crystal, case, theory, remark, log10 of the uptake rate on Mo(110) over that on dried SiO2 (250 °C)
"bare Mo(110) versus dried amorphous SiO2, with strained, exposed Si and 1.4 free OH per nm²", "initial uptake of MoCl5 after the inhibitor aniline (100 Pa; a full layer wherever it stays), precursor partial pressure 10 Pa", transition-state theory on r²SCAN+rVV10 (no better than guessing on published processes), "this method missed its lab check on sticking probabilities; first steps on ideal surfaces, not a film's selectivity; one patch of a glass that a learned potential made; the slab has a lower form; this approach missed its lab check on selectivity; uptake on dried SiO2 is rough", 10.1